Calculated properties

Task: estimate the ωB97X-D3(BJ) result for SnCl2 + GeH4 → SnHCl + GeH3Cl (gas-phase ligand exchange).
Answer: length of the first reactant's tin–chlorine bond undergoing reaction 2.35 Å, Sn–Cl Mayer bond order in the first reactant (reacting bond) 1.01, q(Sn) (Hirshfeld, reactant 1) 0.49 e, separation between the Ge and H atoms of the second reactant's reacting bond 1.53 Å, Ge-H Mayer BO (reacting bond, reactant 2) 0.96 and Hirshfeld charge on Ge in the second reactant 0.24 e

Task: estimate the ωB97X-D3(BJ) result for the transition structure for gas-phase silyl-group transfer between SnCl2 and SiHCl3 to form Sn(SiCl3)Cl and HCl (reaction path with 2S+1 = 1).
Answer: r(Sn–Cl) for the bond being broken 2.68 Å, Mayer bond index of the breaking Sn···Cl bond 0.51, r(H–Si) for the bond being broken 1.89 Å, Mayer bond index of the breaking H···Si bond 0.31, length of the forming Sn–Si bond 2.81 Å and MBO of the forming Sn–Si bond 0.53